Simulation summary

According to r²SCAN, Pd substituting for Co in Al1 Co2 Si2 in P-3m1, #164 (1 in 12) has a ΔE_sub of 0.28 eV. At the r2SCAN+D3(BJ) level, a neutral vacancy on the Pt sublattice (site 1 of 3) in Pt3 S1 Se7 Ti1 in Cm, #8 (24-atom cell) shows a mean outward NN displacement Δr around the defect of -0.128 Å and a max. displacement of host atoms of 0.717 Å. At the MACE-MPA-0 (machine-learned potential) level, Mn substituting for Ti (site 5 of 5) in C2 Hf1 N4 Ti5 in Pmm2, #25 (1 in 20) shows a ΔE_sub of 3.27 eV. At the r²SCAN level, a (110) thin film of Al1 Cu1 Pt1 (about 8 Å thick, with Co for the outermost Cu) shows an electronic density of states near the Fermi level (within about 0.2 eV) of 0.453 states/eV per atom, an electron spin polarization in an energy window around EF of -30.44 % and a largest single-site spin moment (m_max) of 2.086 μ_B. At the HSE level, C1 Ge1 Si2 in Cm, #8 shows an electronic density of states near the Fermi level (within about 0.4 eV) of 0.121 states/eV per atom. According to PBEsol+SOC, Rh substituting for Sn in NaCl-type tin telluride (1 in 16) (remark: doubtful) has a total spin magnetic moment of the cell of 0.977 μ_B. According to r²SCAN, As3 Ir4 Sb1 Te4 in P1, #1 has an electron effective mass of 0.83 m0. At the GGA-PBEsol level, scandium tantalate (ScTaO4) in Pmn2_1, #31 (remark: without LO-TO splitting) shows a top zone-centre optical mode of 981 cm^-1. At the HSE level, the (110) surface of La2STe2 in Cmc21 (8.7 Å film) shows an avg. NN distance rNN of 2.878 Å, a film thickness (nucleus to nucleus) of 8.442 Å and a minimum interatomic distance of 2.644 Å. At the r²SCAN level, Cd substituting for Tl in thallium monotelluride (TlTe) in C2/c, #15 (1 in 16) shows a lattice parameter a of 14.77 Å, a lattice parameter b of 13.09 Å, a unit cell dimension c of 6.212 Å, a mean dopant-site bond length (CN = 10) of 3.506 Å and a relative variation of the volume per atom of 0.954 %. According to r²SCAN, a neutral vacancy on the Sb sublattice (site 1 of 4) in As2 Ga7 P1 Sb4 in Imm2, #44 (28-atom cell) has a mean outward NN displacement Δr around the defect of -0.319 Å and a max. displacement of host atoms of 1.083 Å. According to GGA-PBEsol, the Au1 Ca1 N1 Sr1(001) surface in Cmcm, #63 (9.8 Å film) has a vacuum work function of 3.10 eV. According to HSE, As1 P3 Rh4 Ti4 in P-43m, #215 has a calculated density of 6.816 g cm⁻³, an avg. NN distance rNN of 2.469 Å, a lattice parameter a of 5.727 Å, an As–neighbour distance averaged over the 4 closest atoms of 2.512 Å and a P–neighbour distance averaged over the 4 closest atoms of 2.469 Å. According to LDA+U+SOC, the Li2 Ni1 O2(0001) surface in P-3m1, #164 (9.9 Å film) (remark: doubtful: it includes the strain energy of another functional's geometry) has a specific surface energy of 0.57 J/m^2. At the r²SCAN level, a neutral vacancy on the Pd sublattice in Ge1 Pd1 Te1 in P2_13, #198 (24-atom cell) shows a mean outward NN displacement Δr around the defect of 0.217 Å and a max. displacement of host atoms of 0.595 Å. According to HISS, KCuCl2 in R-3m has a calculated direct gap Eg,dir of 5.855 eV. At the r2SCAN+rVV10 level, Br1 Co1 Se1 in C2/m, #12 shows a lattice parameter a of 13.17 Å, a lattice parameter b of 3.434 Å, a unit cell dimension c of 6.152 Å, a calculated density of 5.833 g cm⁻³, an avg. NN distance rNN of 2.371 Å and a β (conventional cell) of 116.9 °. According to HSE, C2 In1 Zn1 Zr4 in P-6m2, #187 (remark: doubtful: it includes the strain energy of another functional's geometry) has an E_f of -0.73 eV per atom. At the HSE12 level, a (111) thin film of Fr2 I6 Pt1 (about 13 Å thick (on the ordered crystal's own axes), with Rb for the outermost Fr) shows a calculated band-gap energy of 1.82 eV. At the HSE level, Ir1 Mo1 Rh1 W1 in Pmmm, #47 shows an electronic density of states near the Fermi level (within about 0.4 eV) of 0.387 states/eV per atom. According to HSE, Si substituting for As in As2 Mg1 Pd7 Te2 in I4/mmm, #139 (1 in 4) has an electronic density of states near the Fermi level (within about 0.4 eV) of 0.330 states/eV per atom. According to HSE, the Mo3 Nb1 W1(100) surface in I4mm, #107 (7.9 Å film) has a calculated band-gap energy of 0.00 eV. According to GGA-PBEsol, Al1 La2 Pd6 in P-3m1, #164 has a volume of 18.5 Å³ per atom. According to HSE06+D3(BJ), a neutral S vacancy (site 5 of 9) in TiSn4S9Se in P1 (30-atom cell, from the pure elements) (remark: doubtful: it includes the strain energy of another functional's geometry) has a defect formation energy of 2.32 eV.